With DFT (PBEsol), we obtain for MoFe2Co2 (space group P-1, no. 2) (remark: doubtful: the cell and its end members may not have kept one structure) an energy of mixing from MoFe4 and MoCo4 in the I4/m structure of 59.71 meV/atom.